{"formula": "CsCl-type CoSi", "sg": "Pm-3m", "case": "Au substituting for Co, 1 in 16", "xc": "DFT-PBEsol", "density of states within about 0.4 eV of the Fermi energy [states/eV per atom]": 0.729, "spin polarization near the Fermi level [%]": -26.46, "net spin magnetic moment per cell [μ_B]": 5.713, "largest atomic spin magnetic moment [μ_B]": 0.539}
{"formula": "V2Pt2SSe7", "sg": "Pm", "case": "neutral S-on-Se antisite (site 7 of 7), 24-atom cell", "xc": "DFT-r2SCAN", "density of states within about 0.4 eV of the Fermi energy [states/eV per atom]": 0.254, "spin polarization near the Fermi level [%]": 60.87, "net spin magnetic moment per cell [μ_B]": 3.999, "largest atomic spin magnetic moment [μ_B]": 1.384}
{"formula": "Ti2TaW2N5", "sg": "P3m1, No. 156", "case": "neutral Ta-on-W antisite (site 2 of 2), supercell of 40 atoms", "xc": "DFT-r2SCAN", "density of states within about 0.4 eV of the Fermi energy [states/eV per atom]": 0.400}
{"formula": "Zr5Si4", "sg": "P63/mcm, No. 193", "xc": "vdW-DF-cx", "density of states within about 0.4 eV of the Fermi energy [states/eV per atom]": 0.527}
{"formula": "Au5Sn", "sg": "R32, No. 155", "case": "Ni atom occupying a Sn lattice site, 1 out of 4", "xc": "DFT-PBEsol", "density of states within about 0.4 eV of the Fermi energy [states/eV per atom]": 0.416}
{"formula": "W3ReS2Se6", "sg": "Pm, No. 6", "case": "neutral Se vacancy (site 1 of 6), supercell of 24 atoms", "xc": "DFT-HSE06", "remark": "doubtful: the cells may differ in a second way, such as a distortion that only some of them made, so their differences needn't come from the stated change", "density of states within about 0.4 eV of the Fermi energy [states/eV per atom]": 0.195}
{"formula": "Mg4Pt5Sn6", "sg": "Cm, No. 8", "case": "neutral Pt vacancy (site 1 of 5), supercell of 45 atoms", "xc": "DFT-HSE06", "density of states within about 0.4 eV of the Fermi energy [states/eV per atom]": 0.325}
{"formula": "L1₂-ordered Pt3Ag", "case": "Ta atom occupying a Pt lattice site, 1 out of 24", "xc": "DFT-r2SCAN", "density of states within about 0.4 eV of the Fermi energy [states/eV per atom]": 0.694}
{"formula": "ZrGaAl2", "sg": "I4/mmm, No. 139", "xc": "DFT-HSE06", "density of states within about 0.4 eV of the Fermi energy [states/eV per atom]": 0.257}
{"formula": "Pt5S4Se3Te3", "sg": "P3m1, No. 156", "case": "neutral Te-on-S antisite (site 3 of 4), supercell of 45 atoms", "xc": "r2SCAN+D3(BJ)", "density of states within about 0.4 eV of the Fermi energy [states/eV per atom]": 0.254}
{"formula": "MgZrPdIn", "sg": "F-43m", "xc": "DFT (LDA)", "density of states within about 0.4 eV of the Fermi energy [states/eV per atom]": 0.424}
{"formula": "YPt2B2C", "sg": "I4/mmm", "case": "neutral C interstitial, 30-atom cell", "xc": "AM05", "density of states within about 0.4 eV of the Fermi energy [states/eV per atom]": 0.274}
{"formula": "HfZr2Ti4N7", "sg": "R3m", "case": "B substituting for N (site 7 of 7), 4.76% B", "xc": "MS-B86bl", "density of states within about 0.4 eV of the Fermi energy [states/eV per atom]": 0.359}
{"formula": "Au2Ni3Sn2", "sg": "R-3m, No. 166", "case": "neutral Ni-on-Au antisite, supercell of 28 atoms", "xc": "HSE03", "density of states within about 0.4 eV of the Fermi energy [states/eV per atom]": 0.402}
{"formula": "Co6Ni7Cu", "sg": "P3m1, No. 156", "case": "Zn atom occupying a Co lattice site (site 1 of 6), with 16.7% zinc", "xc": "DFT-PBEsol", "density of states within about 0.4 eV of the Fermi energy [states/eV per atom]": 1.101, "spin polarization near the Fermi level [%]": -53.86, "net spin magnetic moment per cell [μ_B]": 11.66, "largest atomic spin magnetic moment [μ_B]": 1.736}
{"formula": "Y3RhZn2", "sg": "P4/mmm, No. 123", "case": "Co atom occupying a Rh lattice site, 1 out of 4", "xc": "mBEEF", "density of states within about 0.4 eV of the Fermi energy [states/eV per atom]": 0.654, "spin polarization near the Fermi level [%]": -0.55, "net spin magnetic moment per cell [μ_B]": 0.922, "largest atomic spin magnetic moment [μ_B]": 1.643}
{"formula": "SrMg2InGe", "sg": "I4mm", "xc": "TM", "density of states within about 0.4 eV of the Fermi energy [states/eV per atom]": 0.297}
{"formula": "Mg2Pd5P2", "sg": "P4/mmm", "case": "Li substituting for Pd (14-fold site), 1 in 20", "xc": "DFT-PBEsol", "density of states within about 0.4 eV of the Fermi energy [states/eV per atom]": 0.263}
{"formula": "TiAlTa2C4", "sg": "P2/m, No. 10", "case": "neutral Ta vacancy (site 2 of 2), supercell of 32 atoms", "xc": "r2SCAN-L", "density of states within about 0.4 eV of the Fermi energy [states/eV per atom]": 0.227}
{"formula": "Co3Si", "sg": "P63/mmc, No. 194", "case": "Be atom occupying a Si lattice site, 1 out of 6", "xc": "DFT-HSE06", "remark": "doubtful: the cell isn't fully relaxed", "density of states within about 0.4 eV of the Fermi energy [states/eV per atom]": 0.278, "spin polarization near the Fermi level [%]": -15.92, "net spin magnetic moment per cell [μ_B]": 32.74, "largest atomic spin magnetic moment [μ_B]": 2.006}
{"formula": "Ta3In", "sg": "Pm-3n, No. 223", "xc": "HISS", "density of states within about 0.4 eV of the Fermi energy [states/eV per atom]": 0.994}
{"formula": "LaMnRhGe2", "sg": "I-4m2, No. 119", "xc": "DFT-PBEsol", "density of states within about 0.4 eV of the Fermi energy [states/eV per atom]": 0.693, "largest atomic spin magnetic moment [μ_B]": 2.663}
{"formula": "As3Se2", "sg": "C2/m, No. 12", "xc": "rev-vdW-DF2", "density of states within about 0.4 eV of the Fermi energy [states/eV per atom]": 0.407}
{"formula": "Ti4GaSiC2", "sg": "P-6m2, No. 187", "case": "neutral Ti-on-Ga antisite, supercell of 32 atoms", "xc": "DFT-PBEsol", "density of states within about 0.4 eV of the Fermi energy [states/eV per atom]": 0.487}
{"formula": "Mo2SnSe6", "sg": "Cm, No. 8", "case": "neutral Se-on-Mo antisite (site 2 of 2), supercell of 27 atoms", "xc": "DFT (LDA)", "remark": "doubtful: the cells may differ in a second way, such as a distortion that only some of them made, so their differences needn't come from the stated change", "density of states within about 0.4 eV of the Fermi energy [states/eV per atom]": 0.351}
{"formula": "YCu2Zn", "sg": "Pnma, No. 62", "case": "neutral Y-on-Cu antisite (9-fold site), supercell of 32 atoms", "xc": "DFT-r2SCAN", "density of states within about 0.4 eV of the Fermi energy [states/eV per atom]": 0.500}
{"formula": "SrPdZnGe2", "sg": "I-4m2", "case": "Pt substituting for Pd, 1 in 5", "xc": "DFT-PBEsol", "density of states within about 0.4 eV of the Fermi energy [states/eV per atom]": 0.336}
{"formula": "Ti6PtNiSi8", "sg": "Pm, No. 6", "xc": "HISS", "density of states within about 0.4 eV of the Fermi energy [states/eV per atom]": 0.413}
{"formula": "LaNiO3", "sg": "Imma, No. 74", "case": "neutral O vacancy (5-fold site), supercell of 40 atoms", "xc": "DFT-r2SCAN", "density of states within about 0.4 eV of the Fermi energy [states/eV per atom]": 0.103, "spin polarization near the Fermi level [%]": 7.97, "net spin magnetic moment per cell [μ_B]": 7.957, "largest atomic spin magnetic moment [μ_B]": 1.335}
{"formula": "Ti5Hf2C2N5", "sg": "P-1", "case": "neutral N vacancy (next to 6 Ti), 28-atom cell", "xc": "DFT (LDA)", "density of states within about 0.4 eV of the Fermi energy [states/eV per atom]": 0.360}
{"formula": "Sc5PtPd2", "sg": "Fmmm", "case": "neutral Pd vacancy, 32-atom cell", "xc": "DFT-PBEsol", "remark": "doubtful: it relaxed to a cell whose proportions differ from the given one's by over 8%", "density of states within about 0.4 eV of the Fermi energy [states/eV per atom]": 1.194}
{"formula": "hexagonal close-packed barium", "case": "neutral Ne interstitial, supercell of 36 atoms", "xc": "DFT-r2SCAN", "density of states within about 0.4 eV of the Fermi energy [states/eV per atom]": 1.710}